First-principles data

DFT-r2SCAN predicts that iron-site manganese (MnFe) in FeSc2C2 (C2/m, monoclinic) (substitution level 1/6) (remark: doubtful) has a DOS near EF (about ±0.4 eV) of 0.436 states/eV per atom, an electron spin polarization in an energy window around EF of -11.22 %, a net spin magnetization integrated over the cell of 4.014 μB and a maximum site-projected spin moment of 2.060 μB.

DFT-HSE06 gives iridium-site palladium (PdIr) in GaZnRhIr (F-43m, cubic) (x_Pd = 12.5%) a DOS near EF (about ±0.4 eV) of 0.211 states/eV per atom.

MS1 predicts that Al4Ni2RhIr (P4/mmm, tetragonal) has a DOS near EF (about ±0.4 eV) of 0.389 states/eV per atom.

AM05 gives SnZn5CaLi5 (Cm, monoclinic) a DOS near EF (about ±0.4 eV) of 0.351 states/eV per atom.

DFT-r2SCAN gives aluminum-site tin (SnAl) in AlPt2 (Pnma, orthorhombic) (substitution level 1/8) a DOS near EF (about ±0.4 eV) of 0.335 states/eV per atom.

DFT-r2SCAN gives ordered BaLaSi0.5Ge1.5 (Cm, monoclinic) a DOS near EF (about ±0.4 eV) of 0.649 states/eV per atom and a formation energy referenced to the Cmcm phases of BaLaSi2 and BaLaGe2 of 3.714 meV per atom.

HSE03 predicts that InZnAg (P3m1, trigonal) has a DOS near EF (about ±0.4 eV) of 0.317 states/eV per atom.

HISS predicts that copper-site antimony (SbCu) in CuBa2O3 (Immm, orthorhombic) (substitution level 1/5) (remark: doubtful: the cell isn't fully relaxed) has a DOS near EF (about ±0.4 eV) of 0.094 states/eV per atom.

DFT-HSE06 gives silver-site nickel (NiAg) in AgAuTiMg (F-43m, cubic) (substitution level 1/8) a DOS near EF (about ±0.4 eV) of 0.491 states/eV per atom.

DFT-PBEsol predicts that neutral antisite niobium on the titanium sublattice (NbTi) (site 2 of 4) in NbTi3C2N2 (Pm, monoclinic) (32-atom supercell) has a DOS near EF (about ±0.4 eV) of 0.349 states/eV per atom.

DFT-HSE06 predicts that a neutral tantalum-site vacancy (VTa) in TaCaGe (P4/nmm, tetragonal) (24-atom supercell) has a DOS near EF (about ±0.4 eV) of 0.497 states/eV per atom.

optB88-vdW predicts that SnIn7Rh2Ca2 (Cm, monoclinic) (long dopant–dopant distance) has a DOS near EF (about ±0.4 eV) of 0.304 states/eV per atom.